Simulation summary

Calculations on the etch reaction SnF4(s) + HBr(g) → SnF3Br(g) + HF(g) of bulk SnF4 crystal [I4/mmm] with HSE06-D3(BJ)//r2SCAN+rVV10 (remark: only r2SCAN+rVV10 has a lab check's verdict) yield an overall reaction energy per atom removed of 1.03 eV.

Calculations on the reaction Ga* + 3 F* + CF3COOH(g) → Ga vacancy + GaF2(CF3COO)(g) + HF(g) at a top Ga atom (originally bonded to 5 F) on GaF3(01-12) slab at its fivefold-coordinated site (2.01 nm² supercell) with ωB97M-V//r2SCAN+rVV10 (remark: r2SCAN+rVV10 missed its lab check on which materials etch) yield an overall reaction energy per atom removed of 4.23 eV.